r2SCAN + SOC predicts that Y5Si3N9 in Cmce has a spin splitting ΔEVB of 0.00 meV, an α (VB spin splitting) of 0.00 eV Å, a CB spin splitting of 0.00 meV and a SOC-induced spin-splitting parameter α (conduction band) of 0.00 eV Å.